Calculated properties

We ran r²SCAN on PbCsTeF₇ in Pmn2₁ and found that its calculated density is 5.15 g/cm^3, its formation energy with respect to competing phases is 75 meV/atom and its cohesive energy (E_coh) is 3.70 eV/atom.

When vacancy-ordered double perovskite cesium tin(IV) bromide in Fm3̄m is calculated with rev-vdW-DF2, the magnetization M is 0.00 μ_B/atom.

We ran HSE06+D3 on KLiSb2O6 in R3 and found that its formation enthalpy is -1.64 eV/atom.

When the (112) surface of β-Sn in I41/amd is calculated with r²SCAN, the specific surface energy is 0.46 J/m². In the lab, Sn (I41/amd) shows a mean surface energy of 0.68 J/m² (solid at melting point).

When hexagonal triberyllium dinitride is calculated with r²SCAN, the magnetization M is 0.00 μ_B/atom.

We ran r²SCAN on the (321) face of titanium aluminum antimonide (Ti₅AlSb₂) in I4/mcm and found that its work function is 4.12 eV.

When SrY4In5 in P4/mmm is calculated with PBE, the magnetization M is 0.00 μ_B/atom.

When CsMgPt₅Bi₂ intermetallic in Amm2 is calculated with r2SCAN+rVV10, the magnetization M is 0.00 μ_B/atom.

We ran r²SCAN on ruthenium aluminum silicide (Ru₄AlSi₃) in I4/mmm and found that its magnetization M is 0.00 μ_B/atom.

When Sr3Ca3IrPt2 in P-62m is calculated with BEEF-vdW, the magnetization M is 0.00 μ_B/atom.

When cesium barium iodide (CsBaI₃) in Cmcm is calculated with an estimate of Eu²⁺'s light (r2SCAN+U ΔSCF and a learned potential's force constants, scaled to measurement), the estimated Eu²⁺ 5d–4f emission energy is 2.76 eV.

We ran our DFT code and PySCF (periodic CASCI) on Cs2NaInCl6:Cr³⁺ and found that its E(²E_g) is 1.686 eV, its Stokes shift energy of the ⁴T_2 level is 0.364 eV and its emission energy E_em is 1.030 eV.

When sodium barium thorium fluoride (NaBaThF₇) in P2₁/m is calculated with r²SCAN, the calculated density is 5.73 g/cm^3, the formation energy with respect to competing phases is 26 meV/atom and the cohesive energy (E_coh) is 5.60 eV/atom.

We ran r²SCAN on MgMnAu₅Zn₃ intermetallic in P6₃mc (remark: the magnetic order is undecided) and found that its largest local moment is 4.18 μ_B, its magnetisation μ_0M is 0.30 T, its abs(P(E_F)) is 10 % and its energy of the lowest non-ferromagnetic order relative to the ferromagnetic state is 2 meV per magnetic atom.

We ran r2SCAN+rVV10, harmonic on yttrium silver selenide (YAgSe₂) in Pnma and found that its softest optical mode frequency at the Γ point (r2SCAN, negative for an unstable mode) is 29 1/cm, its ω_max(Γ) (r2SCAN, no LO-TO splitting) is 240 1/cm, its lowest r2SCAN vibrational frequency among modes that double the unit cell (negative for an imaginary mode) is 21 1/cm, its wavenumber of the largest imaginary mode at the r²SCAN level (written as negative, 0 if absent) is 0 1/cm, its phonon cutoff frequency from r2SCAN is 243 1/cm and its mean phonon wavenumber at the r²SCAN level is 121 1/cm.

When PdSnF8 in C2/m is calculated with r2SCAN+rVV10, the calculated band gap E_g of an isolated single layer is 1.10 eV.